Computed values

Compound	Symmetry	Functional	Remark	ω_max(Γ) [1/cm]
rhombohedral ScSbSe₂Te	R3m, no. 160	MACE-MPA-0+D3(BJ) (machine-learned potential)	without LO-TO splitting	265